First-principles data

zinc-blende SiC(111) with CN bound to its C face (strain −0.5%) by our DFT code (LDA) => energy of grafting 0.703 eV per site, ionization energy 11.5 eV, E_vac − E_CBM 10.2 eV
CN on C-polar zinc-blende SiC(111) by our DFT code (LDA) => energy of grafting 0.692 eV per site, ionization energy 11.5 eV, E_vac − E_CBM 10.2 eV
Si(111) surface functionalized with an equimolar mixed monolayer of Br, CN and OH by VASP (PBE) => energy of grafting -0.413 eV per site, ionization energy 6.45 eV, E_vac − E_CBM 5.87 eV
2:1 CN:Sb mixed monolayer on the silicon face of cubic (3C) SiC(111) by VASP (PBE) => energy of grafting 0.467 eV per site, ionization energy 9.06 eV, E_vac − E_CBM 7.71 eV
germanium (111) surface strained by +1% with hydrogen on two thirds of its sites and SH on the rest by VASP (PBE) => energy of grafting -0.112 eV per site, ionization energy 4.71 eV, E_vac − E_CBM 4.70 eV
CF₃-functionalized Si(111) surface by DFT-PBEsol => energy of grafting 1.42 eV per site
⅔ Br + ⅓ Cl on the Si face of 3C-SiC(111) by VASP (PBE) => energy of grafting 0.182 eV per site, ionization energy 6.33 eV, E_vac − E_CBM 4.98 eV
C-terminated 3C-SiC(111) with 1/3 ML each of CH₃, H and N by VASP (PBE) => energy of grafting -0.127 eV per site, ionization energy 4.54 eV, E_vac − E_CBM 3.19 eV
mixed H/SH-terminated diamond (111) surface (H:SH = 2:1) by DFT-PBEsol => energy of grafting 0.284 eV per site
CN on Si(111) by DFT-PBEsol => energy of grafting 0.0920 eV per site
two-thirds H-terminated, one-third As-terminated Si(111) surface held at −1% strain by our DFT code (LDA) => energy of grafting -0.150 eV per site
two-thirds P-terminated, one-third Cl-terminated Ge(111) surface held at +1.2% strain by our DFT code (LDA) => energy of grafting 0.390 eV per site, ionization energy 5.84 eV, E_vac − E_CBM 5.84 eV